Task: estimate the HISS result for Sn substituting for Au in Ni4AuIn in F-43m (1 in 4) (remark: not the ground state; doubtful).
Answer: DOS near EF (about ±0.4 eV) 0.543 states/eV per atom

Q: What does r²SCAN give for neutral Vac_S (site 2 of 2) in KCrS₂ in R3m, No. 160 (28-atom cell)?
A: The mean outward relaxation of the nearest neighbours around the defect is 0.141 Å and the maximum host-atom displacement Δr_max is 0.141 Å.

Q: What does rev-vdW-DF2 give for the (111) surface of Mn3Ir in Pm-3m (4.1 Å film)?
A: The DOS near EF (about ±0.2 eV) is 1.133 states/eV per atom.

Q: What does HSE06 give for the (010) surface plane of SnS in P2₁2₁2₁, No. 19 (8.9 Å film)?
A: The nearest-neighbor distance averaged over all atoms is 2.534 Å, the z_max − z_min of the slab's atomic positions is 7.208 Å and the closest atom–atom distance is 2.422 Å.

Q: What does PBEsol+D3(BJ) give for neutral Na_La in NaSr₂LaS₄ in P2/m, No. 10 (32-atom cell) (remark: doubtful: the moment doesn't fit the electron count, so bands are partly filled on this k-mesh)?
A: The net spin magnetisation per cell is 1.394 μ_B and the largest on-site spin moment is 0.156 μ_B.

Q: What does PBEsol give for the (100) surface plane of In₁₀Sn₄Bi in I4/m, No. 87 (11.2 Å film)?
A: The WF is 4.1 eV.

Q: What does r²SCAN give for Y substituting for Zr in K2Li2ZrTe4 in C2 (1 in 4)?
A: The substitutional energy is 0.3 eV.

Task: estimate the rVV10 result for the (100) surface plane of ordered MgSe₀.₈Te₀.₂ in I-4m2, No. 119 (8.6 Å film).
Answer: calculated lowest direct band-gap energy E_dir 1.881 eV

Q: What does r²SCAN give for NaAgV₂O₄F₄ in P2/c, No. 13?
A: The a-axis length is 10.23 Å, the lattice constant b is 5.847 Å and the lattice parameter c is 4.945 Å.

Task: estimate the HSE06 result for SrPdIn₄ in Cmcm, No. 63.
Answer: DOS near EF (about ±0.4 eV) 0.333 states/eV per atom, G_Hill 28.01 GPa, E_VRH 71.57 GPa, Poisson's ratio (Hill) 0.278, polycrystalline longitudinal elastic wave velocity vl 3.534 km/s and vt (polycrystal) 1.961 km/s

Task: estimate the PET-OMAD-S (machine-learned potential) result for Ga₅As₃Se₃ in Pmm2, No. 25.
Answer: average volume per atom 24 Å³ per atom

Q: What does r²SCAN give for Li_Hg (site 2 of 3) in Hg₃Zn₃SeTe₅ in Pm, No. 6 (1 in 6)?
A: The substitutional energy is -1.0 eV.

Q: What does PBEsol give for Hf_Zr in ZrCuAl in Imma, No. 74 (12.5% Hf)?
A: The DOS near EF (about ±0.4 eV) is 0.940 states/eV per atom.

Task: estimate the PBEsol result for the (010) surface of ScZr4In in Cmmm (14.1 Å film).
Answer: surface energy 2.0 J/m2

Task: estimate the LDA result for Hg_In (next to 4 As) in In₂Al₅P₂As₅ in Cm, No. 8 (1 in 6) (remark: doubtful: it includes the strain energy of another functional's geometry).
Answer: substitutional energy 1.1 eV

Q: What does rVV10 give for a 2D slab of InGaSe₃ in Cmc2₁, No. 36 (1 layer)?
A: The IP is 6.2 eV.

Q: What does LDA give for a neutral Ca vacancy (site 1 of 2) in Ca2SnBiO6 in R3 (30-atom cell, from the pure elements) (remark: doubtful: it includes the strain energy of another functional's geometry)?
A: The E_form is 8.1 eV.

Task: estimate the HSE06 result for the (100) surface plane of Pd₂Al in Pnma, No. 62 (5.4 Å film).
Answer: WF 4.3 eV

Task: estimate the HSE12s result for La2Pt3NiAl4 in P-4m2.
Answer: DOS near EF (about ±0.4 eV) 0.597 states/eV per atom

Task: estimate the PBEsol result for the (001) surface of In2S2Se in C2/c (14.9 Å film).
Answer: surface energy 0.2 J/m2

Task: estimate the HSEsol result for the (10-10) surface plane of GdLa₂O₃ in P-3m1, No. 164 (9.2 Å film).
Answer: WF 3.1 eV

Task: estimate the optB88-vdW result for ZrNi₆Ge₆ in P-31m, No. 162.
Answer: DOS near EF (about ±0.4 eV) 0.628 states/eV per atom

Q: What does PBEsol give for Zr_Hf (site 4 of 4) in ordered Hf₀.₈₇₅Ti₀.₁₂₅C in C2/m, No. 12 (1 in 14)?
A: The DOS near EF (about ±0.4 eV) is 0.152 states/eV per atom.

Task: estimate the SevenNet-0 (machine-learned potential) result for LiCu₂AgZrSe₄ in P-42m, No. 111 (remark: doubtful: the cell and its end members may not have kept one structure).
Answer: ΔE_mix vs. P-43m LiAg₃ZrSe₄ and P-43m LiCu₃ZrSe₄ -15.07 meV per atom